Calculated properties

ordered Rb₀.₅Li₀.₅HBrCl in C2, ordered C2 structure with 22% unlike-atom pairs; vdW-DF-C09 (remark: doubtful: it includes the strain energy of another functional's geometry); formation energy per atom -1.44 eV/atom
ordered In₀.₂Ga₀.₂Al₀.₆Sb in R3m, (0001) in-plane biaxial strain of +1.5%; HSE06 hybrid DFT; calculated band-gap energy 0.73 eV
4H-Ge, +2% axial strain in the [0001] direction; HSEsol; calculated direct band gap 0.483 eV
AgCuHgGeSe₄ in Ama2, +2.4% axial strain in the [100] direction; r2SCAN meta-GGA; average volume per atom 25.2 Å³ per atom
Zr₄Ag in C2/m; vdW-DF-cx; mean density of states in a window of roughly ±0.2 eV centred on E_F 1.108 states/eV per atom
LaAuZn2Si in Imm2; PET-MAD-S 1.6 (machine-learned potential); bulk elastic modulus 89 GPa
ordered Sn₁.₅SiGe₀.₅N₄ in Cm, at a pressure of 2.5 GPa; DFT-LDA; electron band mass 0.33 m₀
Nb₄W₅ in P3̄m1; MS-B86bl; mean density of states in a window of roughly ±0.2 eV centred on E_F 0.524 states/eV per atom
Na₄CdAs₂ in R3̄m, (0001) in-plane biaxial strain of +1.2%; DFT (PBEsol); reciprocal of the direction-averaged inverse hole effective mass 0.611 m₀; E(ε) − E(0) 1.216 meV atom⁻¹; average of the two in-plane principal stresses (tension taken as positive) 0.565 GPa
Sc₅Pt₄Ga in P4/mmm; PET-OMat-S (machine-learned potential) (remark: without LO-TO splitting); top zone-centre optical mode 273 cm⁻¹
BaTiSe₃ in Pm3̄m; DFT (PBEsol); mean density of states in a window of roughly ±0.2 eV centred on E_F 0.363 states/eV per atom; G_H 29.10 GPa; modulus of elasticity (Hill average) 76.33 GPa; second-order elastic constant C11 109.2 GPa; second-order elastic constant C12 46.57 GPa; second-order elastic constant C44 27.71 GPa
ordered Si₁.₅Ge₀.₅C in Cmc2₁, +1% axial strain in the [100] direction; r2SCAN meta-GGA; electron band mass 0.31 m₀
CoPd5C2 in C2; DFT (PBEsol); average volume per atom 12.2 Å³ per atom
ZrMn₄In in F4̄3m, spin arrangement: tetrahedral; HSEsol; magnetic moment per atom 0.00 μB/atom
TiW2AlC2 in P63/mmc, +1.5% biaxial strain in the (0001) plane; DFT (PBEsol); average volume per atom 12.2 Å³ per atom
CaScZn₂Ge₂ in P3̄m1, lattice fixed to that of CaScCu₂Ge₂; r2SCAN meta-GGA; nearest-neighbor distance averaged over all atoms 2.613 Å; avg. NN distance at the Zn site (3 neighbors) 2.451 Å